First-principles data

## triclinic Na2La4Ta2S11O [P1]
BEEF-vdW results
remark: doubtful: it includes the strain energy of another functional's geometry
mixing enthalpy with respect to P21/c NaLa2TaO6 and P21/c NaLa2TaS6: 14.14 meV/atom